| Formula | Space group | Case | Functional | Density of states within about 0.2 eV of the Fermi energy [states/eV per atom] |
|---|---|---|---|---|
| (110)-oriented face-centered cubic Zr surface | - | 14.2 Å thick layer | DFT (r2SCAN) | 1.382 |
| Al3PtRu2 | Cmmm | - | DFT (r2SCAN) | 0.227 |